Simulation summary

DD-r2SCANH gives a neutral iodine vacancy ($\mathrm{V_{I}}$) (site 2 of 2) in Sn$_3$Br$_2$I$_4$ [P$\bar{3}$m1, trigonal] (36-atom cell) a calculated E$_{gap}$ (HOMO-LUMO) of 0.918 eV, a cell spin magnetic moment of 1 μ_B and a largest local magnetic moment (spin contribution) of 0.123 μ_B.

vdW-DF-cx gives Sn$_3$Ge$_6$Si$_{14}$P [P1, triclinic] (far pair) a calculated E$_{gap}$ (HOMO-LUMO) of 0.000 eV.

LDA gives a neutral indium vacancy ($\mathrm{V_{In}}$) (site 3 of 8) in In$_8$P$_3$AsSb$_4$ [Pm, monoclinic] (32-atom cell) a calculated E$_{gap}$ (HOMO-LUMO) of 0.000 eV.

DD-r2SCANH predicts that sulfur-site antimony ($\mathrm{Sb_{S}}$) in Fr$_2$MgS$_2$ [Ibam, orthorhombic] (1 in 12) has a calculated E$_{gap}$ (HOMO-LUMO) of 2.254 eV, a cell spin magnetic moment of 1 μ_B and a largest local magnetic moment (spin contribution) of 0.492 μ_B.

HSE06 predicts that Cu substituting for Hg (site 2 of 2) in MgHg2ZnS4 [P3m1] (1 in 8) has a calculated E$_{gap}$ (HOMO-LUMO) of 0.000 eV.

PBEsol predicts that neutral antisite antimony on the arsenic sublattice ($\mathrm{Sb_{As}}$) (site 4 of 4) in Ga$_6$PAs$_4$Sb [Pm, monoclinic] (24-atom cell) has a calculated E$_{gap}$ (HOMO-LUMO) of 0.000 eV.

HSE06 predicts that rock salt SnTe [Fm$\bar{3}$m, cubic] has a calculated E$_{gap}$ (HOMO-LUMO) of 0.134 eV.

r2SCAN predicts that a neutral tungsten vacancy ($\mathrm{V_{W}}$) (next to 6 Te) in W$_3$Se$_2$Te$_4$ [P$\bar{6}$m2, hexagonal] (36-atom cell) has a calculated E$_{gap}$ (HOMO-LUMO) of 0.000 eV.

WC predicts that carbon-site arsenic ($\mathrm{As_{C}}$) (site 2 of 2) in 4H-SiC [P6$_3$mc, hexagonal] (25% As) has a calculated E$_{gap}$ (HOMO-LUMO) of 0.000 eV.

PBEsol gives In2Ga6As3Sb5 [Fmm2] a calculated E$_{gap}$ (HOMO-LUMO) of 0.000 eV.

LDA gives a neutral Cu interstitial in In3Al4AsSb6 [R3m] (42-atom cell) a calculated E$_{gap}$ (HOMO-LUMO) of 0.000 eV.

r2SCAN+SOC gives Pb$_6$SeTe$_5$ [Pmmm, orthorhombic] a calculated E$_{gap}$ (HOMO-LUMO) of 0.017 eV.

r2SCAN+D3(BJ)-ATM gives calcium-site yttrium ($\mathrm{Y_{Ca}}$) in cubic CaSiO$_3$ perovskite [Pm$\bar{3}$m, cubic] (12.5% Y) a calculated E$_{gap}$ (HOMO-LUMO) of 0.000 eV.

DD-r2SCANH predicts that a neutral Zn-on-Te antisite in CaZnTeO5 [C2/c] (32-atom cell) has a calculated E$_{gap}$ (HOMO-LUMO) of 1.617 eV, a cell spin magnetic moment of 2 μ_B and a largest local magnetic moment (spin contribution) of 0.960 μ_B.

PBEsol gives In7P2Sb5 [P1] a calculated E$_{gap}$ (HOMO-LUMO) of 0.000 eV.

CAM-B3LYP predicts that a neutral Br vacancy (3-fold site) in Rb2PoBr6 [I4/m] (36-atom cell) has a calculated E$_{gap}$ (HOMO-LUMO) of 4.381 eV, a cell spin magnetic moment of 1 μ_B and a largest local magnetic moment (spin contribution) of 0.372 μ_B.